Calculated properties

| Crystal | System | Theory | Result |
|---|---|---|---|
| gaseous HNMe2 | name: dimethylamine | ωB97M-V//ωB97X-D3(BJ) | N 2p contribution to the hole orbital after ionisation without geometry relaxation 71 %; H 1s contribution to the hole orbital after ionisation without geometry relaxation 18 %; N 2s contribution to the hole orbital after ionisation without geometry relaxation 5 %; C 2p contribution to the hole orbital after ionisation without geometry relaxation 4 %; rms radius of the hole orbital for vertical ionization 1.4 Å |
| gaseous HfCl3(NHtBu) | name: (tert-butylamido)trichlorohafnium | ωB97M-V//ωB97X-D3(BJ) | N 2p contribution to the hole orbital after ionisation without geometry relaxation 67 %; C 2p contribution to the hole orbital after ionisation without geometry relaxation 12 %; Hf 5d contribution to the hole orbital after ionisation without geometry relaxation 9 %; Cl 3p contribution to the hole orbital after ionisation without geometry relaxation 7 %; rms radius of the hole orbital for vertical ionization 1.7 Å |